Simulation summary

- ordered Cd0.5Zn0.5Te (Pmc2_1, no. 26): bond-order (force field) cell volume per atom 30.6 A^3/atom
- TiRu4Si2Ge (Pmmm): r2SCAN cell volume per atom 13.2 A^3/atom
- Mg3CuO4 (Pm-3m, no. 221): r2SCAN-L cell volume per atom 9.2 A^3/atom
- WHfTe2S2 (Cm, no. 8): r2SCAN+rVV10 cell volume per atom 23.5 A^3/atom
- K2MnI6 (Fm-3m, no. 225): PET-OMat-S (machine-learned potential) cell volume per atom 40.6 A^3/atom
- Pd2Cu7Sn3 (Imm2, no. 44): PET-OMat-S (machine-learned potential) cell volume per atom 14.9 A^3/atom
- TiFe2Co5 (I4/mmm, no. 139): r2SCAN (remark: doubtful) cell volume per atom 11.7 A^3/atom
- Ba4Zn4P2BiSbO2 (P1, no. 1): PBEsol (remark: doubtful: it relaxed to a cell whose proportions differ from the given one's by over 8%) cell volume per atom 23.3 A^3/atom